DFT results

r2SCAN+SOC gives the Pd-Pt-Sn compound Pd$_3$PtSn$_4$ (space group Pm) a density of states within about 0.2 eV of the Fermi level of 0.249 states/eV per atom.

HSE06 predicts that FeB-type TiSi (space group Pnma) (-1% biaxial strain in the (001) plane) has a calculated band gap of 0.00 eV. In experiments on unstrained TiSi (Pnma), the band gap is 0 eV (metallic, no gap).

r2SCAN predicts that CaCu$_4$P$_2$ (calcium copper phosphide) (space group R-3m) (in the CaCu$_4$As$_2$ lattice) has a calculated band gap of 0.00 eV.

r2SCAN predicts that MgZn3Te2SSe (space group Amm2) has a volume of 25.7 Å³ per atom.

optB86b-vdW predicts that CdMg$_4$S$_4$Se (space group I-4m2) (-4.5% isotropic strain within the (110) plane) has a volume of 23.1 Å³ per atom.

N12-SX predicts that Cs4TlCl5 (space group I4) (-2.4% uniaxial strain along [100]) has a calculated smallest direct gap of 5.258 eV.

r2SCAN predicts that orthorhombic plumbous bromide (under an applied pressure of 2 GPa) has an elastic Debye temperature of 139.5 K.

r2SCAN gives Zn$_6$S$_5$O (space group Pm) a volume of 18.1 Å³ per atom.